First-principles data

We ran DFT (PBEsol) on orthorhombic WMo [Pmm2] (+1.2% uniaxial strain along [010]) and found that its first-shell W bond distance (max.) is 2.745 Å and its average transverse strain is -0.365 %.
We ran MACE-MPA-0 (machine-learned potential) on rhombohedral AuAlC<sub>2</sub>O<sub>6</sub> [R-3] (remark: doubtful: it relaxed to a cell whose proportions differ from the given one's by over 8%) and found that its volume is 11 Å^3/atom.